Calculated properties

## adsorbate-free rutile-type SnO2(110), ordered monolayer of the amine C12H27N (R-NH2 → RNH2*, R = dodecyl)
BEEF-vdW on rev-vdW-DF2 geometries results
remark: this kind of calculation missed its lab check; sensitive to the slab's thickness; at one density or more, not every molecule is bonded to the surface
most stable coverage by energy per molecule (among 2.33, 3.11 and 4.66): 2.33 molecules/nm²